{"compound": "SrYMg4Pt2", "space_group": "Pm", "method": "r²SCAN", "length of lattice vector a [Å]": 4.209, "b [Å]": 8.276, "cell parameter along the c axis [Å]": 5.691, "crystallographic density D_x [g/cm3]": 5.983, "mean nearest-neighbour distance [Å]": 2.816, "mean Y–neighbor distance (13 nearest neighbors) [Å]": 3.354}